[transition-state theory with Eckart tunneling on ωB97M-V//ωB97X-D3(BJ)] gas-phase reaction Si(CH3)3(N(CH3)2) + Si(CH3)(OSiH3)3 → Si(CH3)4 + Si(OSiH3)3(N(CH3)2), second reactant: a molecular model of a methyl; surface modeled: a low-k organosilicate (remark: not checked against measurements): log10 of the rate constant in cm³ molecule⁻¹ s⁻¹ (100 °C, high-pressure limit) = -49.5, log10 of the rate constant in cm³ molecule⁻¹ s⁻¹ (200 °C, high-pressure limit) = -42.9, log10 of the rate constant in cm³ molecule⁻¹ s⁻¹ (300 °C, high-pressure limit) = -38.6, log10 of the rate constant in cm³ molecule⁻¹ s⁻¹ (400 °C, high-pressure limit) = -35.5
[ωB97M-V/SMD//B3LYP-D4] H3PO4-assisted hydrolysis of the Si–H bond of the silicon cluster model SiH(SiH3)2-H in aqueous solution, 3 additional explicit water molecules, 1 M etchant, direct pathway without adduct formation (remark: this method missed its lab check): gas-phase electronic part of the Gibbs energy barrier at 25 °C = 89.4 kJ/mol, continuum solvation part of the Gibbs energy barrier at 25 °C = -3.6 kJ/mol, zero-point part of the Gibbs energy barrier at 25 °C = -5.2 kJ/mol, thermal enthalpy part of the Gibbs energy barrier at 25 °C = -1.3 kJ/mol, entropic (-TΔS) part of the Gibbs energy barrier at 25 °C = 54.5 kJ/mol
[r2SCAN on r2SCAN+rVV10 geometries] 0.25 ML O(hcp)/Ru(0001)-(2×2), surface Ru atom (bonded to O and 9 Ru, and to F of the adsorbate; 1.1 Å below the adsorbate-free surface's top heavy atom; one of 2 alike) beside reacted hexafluorobutadiene (split into F (on Ru) and C4F5 (on O and Ru)), θ = 0.99 nm⁻² (remark: other products may be lower): Bader charge of Ru (ground state) = 0.43 e, Bader charge of Ru (with the core hole, counting its charge) = 0.10 e
[r²SCAN] amorphous In-Ga-Zn oxide (In:Ga:Zn = 1:4:1), O atom (bonded to 3 Ga; 3.41 Å from the defect) at interstitial H (charge -1; as a hydroxyl; nearest metals Ga at 2.4 Å, Ga at 2.4 Å, Ga at 2.5 Å, In at 2.7 Å and In at 2.9 Å) (remark: not checked against measurements; a learned potential made the glass; metals trap two of the electrons, and in HSE06 such forms are almost never as stable as charge +1; includes a lasting rearrangement of the glass; without the cell's charged background, about 0.2 eV higher per unit of positive charge; with the core hole its sign may differ): initial-state O 1s binding-energy shift (relative to its element's mean in the defect-free film) = -0.28 eV, initial-state O 1s binding-energy shift (relative to the same atom without the defect) = -0.34 eV
[LDA] boron-doped wurtzite AlN (12.5% of cation sites), stress-free, Al42B6N48 SQS supercell, one configuration (remark: the same calculation in r2SCAN+rVV10 missed its lab check): optical permittivity perpendicular to c = 4.56, optical permittivity along c = 4.77
[ωB97X-D3(BJ)] gaseous CoCp(CNMe)⁺, quartet, cation of: (cyclopentadienyl)(methyl isocyanide)cobalt: shortest Co-C distance (center to ligand) = 2.005 Å, longest Co-C distance (center to ligand) = 2.250 Å, C-Co-Cp angle = 144 degrees
[ωB97M-V/SMD//B3LYP-D4] cleavage of the Si–O bond in the Zr silicate model cluster Si(OH)3-OZr(OH)3 by aqueous HF2⁻, plus 3 explicit H2O, etchant conc. 1 M, proceeding associatively (remark: this method missed its lab check; includes the metal's uptake of water; the metal may hold too few waters; forms with a further bridge, which can be much lower, were left out): electronic energy of the reactant complex relative to the separated reactants = -143.1 kJ/mol, electronic energy of the first transition state relative to the separated reactants (Si-F forms) = -112.4 kJ/mol, electronic energy of the first intermediate relative to the separated reactants (adduct) = -121.5 kJ/mol, electronic energy of the second transition state relative to the separated reactants (H transfer) = -94.1 kJ/mol, electronic energy of the second intermediate relative to the separated reactants (adduct) = -119.2 kJ/mol, electronic energy of the third transition state relative to the separated reactants (Si-O breaks) = -108.7 kJ/mol
[GGA-PBEsol] aluminum substituted for titanium at the (131) twin boundary in C54-structured TiSi2, area per solute 0.73 nm², axis convention a < b < c (remark: not checked against measurements): Rice-Wang change in the work of separation per solute atom (negative if embrittling) (solute at its most stable site on either fracture surface) = -1.56 eV
[r2SCAN+rVV10] CHF3 on the rutile TiO2 (110) surface, bare, coverage 0.87 × 10¹⁴ cm⁻², molecular state: deformation energy of the surface = 0.06 eV, deformation energy of the adsorbate = 0.03 eV, interaction energy of the deformed adsorbate and surface = -0.76 eV, nonlocal dispersion term of the adsorption energy = -0.25 eV, zero-point energy change on adsorption = 0.03 eV, highest harmonic wavenumber of the adsorbate = 3157 cm-1
[LC-ωPBE-D3(BJ)/SMD//B3LYP-D4] neutral Ge–Si bond hydrolysis in Ge(SiH3)F2–SiH3 (SiGe cluster model) in water, microsolvated by 3 additional waters, in pure water, direct adduct-free channel (remark: this method missed its lab check; the change with temperature is unreliable; ωB97M-V's barriers for Ge and SiGe are far above those from measured etch rates): log10 of the Eyring rate per bond in s⁻¹ (80 °C, in pure water) = -13.7, log10 of the Eyring rate per bond in s⁻¹ (160 °C, in pure water) = -10.2
[r²SCAN] InGaZnO4 in the amorphous state, Zn atom (bonded to 4 O; 2.71 Å from the defect) at interstitial H (charge -1; as a hydroxyl; nearest metals Ga at 2.3 Å, Ga at 2.4 Å, Ga at 2.7 Å, Zn at 2.7 Å and Zn at 2.7 Å) (remark: such values missed their lab check; a learned potential made the glass; the structure isn't a minimum in HSE06; it may ionize in a larger cell; metals trap two of the electrons, and in HSE06 such forms are almost never as stable as charge +1; includes a lasting rearrangement of the glass): quadrupole coupling C_Q of ⁶⁷Zn = 27.1 MHz, field-gradient asymmetry η = 0.56
[B3LYP-D4/C-PCM] second activated complex formed when an aqueous OH⁻ ion cleaves the silicon–oxygen bond of the SiO2 model compound Si(OH)2F-OSi(OH)3, 6 further explicit waters, etchant at 1 mol/L, associative path; at this point: Si-O breaks: Si-O distance (bond to the leaving group) = 2.328 Å, magnitude of the imaginary frequency = 151 cm-1
[r2SCAN+rVV10] amorphous SiO2 with 4.1 OH per nm², reaction O-H* + Hf(MeCp)2Me2 → O-Hf(MeCp)Me2* + MeCpH (Hf(MeCp)2Me2 = dimethylbis(methylcyclopentadienyl)hafnium), 1.45 nm² cell (remark: this method missed its lab check on barriers; one patch of a glass that a learned potential made; the saddle may be that of another motion; the slab has a lower form): activation barrier (from the adsorbed state) = 1.23 eV, transition-state energy (relative to the separated reactants) = 0.18 eV
[r2SCAN+rVV10] OH-terminated amorphous Al2O3 (7.2 OH nm⁻²), reaction O-[C4H12NSi]* + Hf(NMe2)4 → O-Hf(NMe2)3* + [C4H12NSi]NMe2 (Hf(NMe2)4 = tetrakis(dimethylamido)hafnium) at a full inhibitor layer of bis(dimethylamino)dimethylsilane (bound by SiMe2(NMe2)2 + H* → SiC4H12N* + C2H7N; 1.8 per nm²), slab cell with a surface area of 1.11 nm² (remark: not checked against measurements; one patch of a glass that a learned potential made; the slab has a lower form): reaction energy (from the separated reactants to the adsorbed products) = 0.63 eV, reaction energy (from the separated reactants to the separated products) = -0.36 eV
[r2SCAN+rVV10] hexafluorobutadiene adsorbed on bare Mo(110), coverage 0.89 × 10¹⁴ cm⁻², molecular state (remark: this method missed its lab check; at best metastable, as a reacted form is lower in r2SCAN+rVV10): adsorption energy (negative if bound) = -3.27 eV
[HSE06 ΔSCF] a-Al2O3 on a-Si3N4, O atom (bonded to 3 Al at 1.77 to 1.93 Å; 1.1 Å into the amorphous Al2O3 from the interface) in a stack (remark: atoms' shifts narrowly missed their lab check; one small model of the interface): core-level O 1s binding-energy shift (relative to the mean line inside the amorphous Al2O3) = -0.89 eV
[HSE06 on r2SCAN geometries] In-Zn-O in the amorphous phase (In:Zn at. ratio 1:3), O atom (bonded to 2 In and 2 Zn; 2.80 Å from the defect) at an O vacancy (charge +2; the missing O was bonded to 1 In and 4 Zn; nearest metals Zn at 2.0 Å, Zn at 2.0 Å, In at 2.3 Å, Zn at 2.8 Å and Zn at 2.9 Å) (remark: such values missed their lab check; a learned potential made the glass): quadrupole coupling C_Q of ¹⁷O = 2.44 MHz
[r²SCAN] polar orthorhombic (Pca2_1) ZrO2, La on 6.25% of cation sites, compensating O vacancies on 1.56% of O sites, uncompensated O vacancies on 3.12% of O sites, zero stress, single Zr30La2O61 SQS, single domain, axis 1 ∥ long axis, axis 3 ∥ P (fluorite reference) (remark: not checked against measurements; the gap is narrow, which makes responses unsure): piezoelectric constant d33 = -3.0 pm/V, piezoelectric constant d31 = -2.9 pm/V, piezoelectric constant d32 = -3.2 pm/V, piezoelectric constant d15 = -3.6 pm/V, piezoelectric constant d24 = 7.4 pm/V, piezoelectric constant d33,f of a clamped film (along c) = -4.97 pm/V
[rev-vdW-DF2] O in place of one Si atom in the top plane of the Si-terminated IrSi(011) surface, axes b < a < c, O relaxes off the site (remark: this method missed its lab check on pure metals; a whole plane shifted sideways, so it may depend on the slab's size): substitution energy (O taken from gaseous H2O minus H2, Si returned to solid Si) = 2.92 eV, segregation energy (from the like site 4.5 Å deep, negative if this site is favored) = -1.83 eV
[a collision-limit estimate on CCSD(T)//PBE0-D3(BJ)] gas-phase reaction [InH2Et]2 → 2 InH2Et (remark: not checked against measurements): log10 of an upper bound on the high-pressure rate constant in s⁻¹ (200 °C) = 8.0, log10 of an upper bound on the high-pressure rate constant in s⁻¹ (300 °C) = 10.1, log10 of an upper bound on the high-pressure rate constant in s⁻¹ (400 °C) = 11.5
[r2SCAN+rVV10//rev-vdW-DF2] TiI4(ad) + Al(N(CH3)2)3(ad) → TiI3(ad) + Al(N(CH3)2)3I(ad) on Al3Ti(110) (Al-terminated) (remark: the same calculation in rev-vdW-DF2 missed its lab check; may include the slab's own magnetism; close to its periodic image, so may depend on the cell's size; only an estimate, as no saddle converged): activation barrier from the separately adsorbed reactants = 1.12 eV
[LAK on r2SCAN geometries] amorphous Ga-Zn oxide (Ga:Zn = 1:1), O atom (neighbours Ga at 1.83 Å (which has 4 O), Ga at 1.86 Å (4 O), Zn at 2.06 Å (4 O); 2.62 Å from the defect) at interstitial H (charge 0; as H on metal; nearest metals Zn at 1.7 Å, Zn at 2.0 Å, Ga at 3.0 Å, Ga at 3.1 Å and Ga at 3.1 Å) (remark: a learned potential made the glass; this form is never the stable one in HSE06): net s spin on the atom (in its PAW sphere) = 0.004 electrons, net p spin on the atom (in its PAW sphere) = 0.083 electrons
[PBEsol on HSE06 geometries] monoclinic zirconium(IV) oxide (P21/c), V_O–V_O pair, charge -1, spin 1/2, on the O site with 4 Zr at a mean 2.21 Å and the O site with 4 Zr at a mean 2.21 Å, about Ci symmetry, nucleus: Zr with 6 O at 2.05 to 2.29 Å, 3.36 Å from the atom with the most spin, mean of 2 alike: net spin on the atom (in its Voronoi cell) = 0.073 electrons
[PBEsol ΔSCF on r2SCAN+rVV10 geometries] H-covered Si(100)-p(2×1) with all dimers doubly occupied (one H per dimer Si), Cl atom (bonded to Ta; Cl-Ta 2.32 Å; one of 4 alike) of intact adsorbed TaCl5, θ = 0.85 nm⁻² (remark: not checked against measurements): core-level Cl 2p3/2 binding-energy shift (relative to Cl bonded to Ta in gaseous TaCl5, 2.27 Å from its heavy neighbour) = -2.43 eV
[harmonic transition-state theory on rev-vdW-DF2] breakup of surface-bound CCN into adsorbed CN and a C adatom on the Si-terminated (011) face of PtSi (unit cell edges b < a < c) (remark: this method missed its lab check on barriers; the surface itself rearranges): log10 of the forward rate constant in s⁻¹ (200 °C) = -9.6, log10 of the forward rate constant in s⁻¹ (300 °C) = -5.7, log10 of the forward rate constant in s⁻¹ (400 °C) = -2.9, log10 of the backward rate constant in s⁻¹ (300 °C, per site at unit coverages) = 1.6
[rev-vdW-DF2] splitting of chemisorbed SiHCl3 into adsorbed SiCl3 and a hydrogen adatom on Si-terminated MoSi2(112) with the tetragonal structure (remark: this method missed its lab check): activation barrier from the adsorbed reactant = 0.50 eV, energy of the transition state relative to the gas-phase reactant = 0.10 eV
[r2SCAN+rVV10] fluorine-terminated m-HfO2(001) with a bridging F density of 7.6 nm⁻², surface Hf atom (bonded to 4 O and 2 F; 1.1 Å below the surface's top heavy atom; one of 4 alike) (remark: one of several forms of this termination; the surface is metastable, as it has a lower form): shortest bond length Hf-O = 1.92 Å, longest bond length Hf-O = 2.16 Å, shortest bond length Hf-F = 2.09 Å, longest bond length Hf-F = 2.12 Å
[r2SCAN+rVV10] single Nb atom on free-standing graphene with a C monovacancy whose 3 edge atoms are substituted by N, relaxed adsorption geometry (remark: this method missed its lab check): distance from the sheet's mid-plane = 0.75 Å
[r²SCAN] amorphous In-Ga-Zn-O (In:Ga:Zn = 5:1:6), O atom (of a hydroxyl; neighbours Zn at 2.04 Å (which has 5 O), Zn at 2.09 Å (4 O), In at 2.22 Å (6 O); H at 1.011 Å; 1.01 Å from the defect) at an O vacancy holding two H (charge +2; as one H on metal and a hydroxyl; the missing O was bonded to 2 In and 1 Ga; nearest metals Ga at 1.7 Å, In at 2.1 Å, Zn at 3.2 Å, In at 3.3 Å and Zn at 3.4 Å) (remark: such values missed their lab check; a learned potential made the glass): quadrupole coupling C_Q of ¹⁷O = -3.37 MHz, field-gradient asymmetry η = 0.62
[TASK] N DB with three Ga back bonds near the Si3N4/GaN interfaces on the polar faces, depth 1.0 Å in the GaN, N-polar (000-1) face against Si3N4, interface 2 (remark: one site in one model; the same calculation in HSE06 failed its lab check on Si and SiC): transition level above valence band of GaN (0/-1) = 0.91 eV
[DD-PBE0 on HSE06 geometries] zinc blende gallium monoarsenide (F-43m), Ga_As center, charge +1, spin 3/2, about Td symmetry, nucleus: As with 4 Ga at 2.44 to 2.47 Å, 4.03 Å from the atom with the most spin, mean of 12 alike (remark: the ground state is unsure): quadrupole coupling eQVzz/h of ⁷⁵As = 17.2 MHz, net spin on the atom (in its Voronoi cell) = 0.058 electrons
[rev-vdW-DF2] reaction Rh(acac)(cod)* → Rh(cod)* + acac* on Rh(111) precovered with 10.2 H per nm², 1.57 nm² cell, acac: acetylacetonate, cod: 1,5-cyclooctadiene (remark: this method missed its lab check on clean surfaces' barriers; DFT didn't follow the whole path; the clean surface's value is doubtful): energy of the transition state less that on the clean surface, both relative to the gas = 0.36 eV